- InGa2Al3P6 in P3m1: PET-OMat-S (machine-learned potential) lowest optical phonon frequency at Γ (imaginary shown as negative) 42.88 cm^-1
- Co4Cu5 in I4/mmm: SevenNet-0 (machine-learned potential) lowest optical phonon frequency at Γ (imaginary shown as negative) 124.3 cm^-1
- Ge2H6O2Se in Cmcm, no. 63: rVV10 lowest optical phonon frequency at Γ (imaginary shown as negative) -48.06 cm^-1
- In6N5As in P31m, no. 157: PET-OMAD-S (machine-learned potential) lowest optical phonon frequency at Γ (imaginary shown as negative) 69.55 cm^-1
- ScGaN2 in R-3m, no. 166: SevenNet-0 (machine-learned potential) lowest optical phonon frequency at Γ (imaginary shown as negative) 111.2 cm^-1
- Mn5Au3 in P4/mmm, no. 123: PBEsol (remark: not the ground state) lowest optical phonon frequency at Γ (imaginary shown as negative) 56.00 cm^-1
- Co2NiIn in P4/mmm: MACE-MPA-0 (machine-learned potential) (remark: doubtful: it relaxed to a cell whose proportions differ from the given one's by over 8%) lowest optical phonon frequency at Γ (imaginary shown as negative) 22.84 cm^-1
- alpha-Mg2V2O7, -3% uniaxial strain along [010]: HSE06 lowest optical phonon frequency at Γ (imaginary shown as negative) 117.9 cm^-1